Crystal; Space group; System; Functional; Remark; Total spin magnetic moment of the cell [μ_B]; Maximum atom-resolved spin moment [μ_B]
calcium tin sulfide (Ca2SnS4); Pbam; neutral Ca vacancy (V_Ca), 28-atom cell; GGA-PBEsol; doubtful: the moment doesn't fit the electron count, so bands are partly filled on this k-mesh; 1.329; 0.147